First-principles data

compound	space group	functional	calculated bandgap [eV]
BaCaGeBi	Pmmm	r²SCAN+SOC	0.00